First-principles data

r2SCAN gives BaRh3Cu2 (P6/mmm, hexagonal) a unscreened plasma energy of free electrons of 3.52 eV, a least unscreened plasma energy over polarisations of 2.97 eV, a lowest plasmon of 10.28 eV, a plasmonic quality −ε1/ε2 at 633 nm of 0.57, a sunlight absorbed by an opaque piece of 35 % and a daylight through a 10 nm film of 24 %.